Calculated properties

HSE06 hybrid DFT gives Sr2Cu2ZrSe5 (C2/m) a calculated band gap of 0.7 eV. r2SCAN meta-GGA gives Sc2TiZnN (P4/mmm) (-4.5% strain applied along the [001] axis) a calculated band gap of 0.0 eV. HSE06 hybrid DFT predicts that Cd3MgZn2Se5Te (Cm) (+1.5% shear deformation between [100] and [010]) has a calculated band gap of 1.9 eV. AM05 gives W2Ir3Co3 (Pm) a calculated band gap of 0.0 eV. r2SCAN+D3(BJ) gives VNO2F6 (Cmmm) (at 1 gigapascals) a calculated band gap of 3.5 eV. HISS gives Co3Zn2B2 (Cmmm) (nonmagnetic calculation) a calculated band gap of 0.0 eV. HSE12 predicts that Hf3Sn (Pm-3m) has a calculated band gap of 0.0 eV. mBEEF gives Sn3Si6C (Imm2) (-0.5% biaxial strain in the (001) plane) a calculated band gap of 0.0 eV. HSE06+D3 predicts that CO2 (P42/mnm) (at 0.5 gigapascals) has a calculated band gap of 8.3 eV. r2SCAN0 predicts that GeAs4STe6 (P-3m1) (+0.5% biaxial strain in the (0001) plane) has a calculated band gap of 1.0 eV. AM05 predicts that MgZnHfO4 (Cm) has a calculated band gap of 3.3 eV. r2SCAN meta-GGA predicts that Na3NiO2 (P42/mnm) has a calculated band gap of 0.9 eV. HSE06 hybrid DFT predicts that BaNbAs2 (R-3m) (keeping the BaNbP2 lattice) has a calculated band gap of 0.0 eV. HSE06 hybrid DFT predicts that Ga2AlAs3 (Cmc21) (-1.5% strain applied along the [100] axis) has a calculated band gap of 1.8 eV. HSE06 hybrid DFT predicts that Ta2VSnSe8 (P3m1) (-1% strain applied along the [11-20] axis) has a calculated band gap of 0.0 eV. HSEsol predicts that YSc2Ga2N5 (R3m) has a calculated band gap of 1.8 eV. LAK gives tetrataenite (NiFe) (remark: not the ground state; doubtful: it relaxed to a cell whose proportions differ from the given one's by over 8%) a calculated band gap of 0.0 eV. DFT (PBEsol) gives Cu3AgCd2Si2Se8 (C2) a calculated band gap of 0.3 eV. HSE06 hybrid DFT predicts that FeCoO4 (Imm2) (remark: doubtful) has a calculated band gap of 0.9 eV. HSE06 hybrid DFT predicts that Al4SnSiSe2 (I-4) has a calculated band gap of 1.5 eV. evGW0@r2SCAN gives CsAgCdSe2 (I-4m2) a calculated band gap of 2.0 eV. HSE06 hybrid DFT predicts that In6TaVO8 (Pmm2) has a calculated band gap of 1.9 eV. PBEsol+DMFT gives ZrRuCo4 (F-43m) ((001) plane strained biaxially by -2%) a calculated band gap of 0.0 eV. DFT (PBEsol) predicts that La3BiSe2 (P-3m1) has a calculated band gap of 0.0 eV.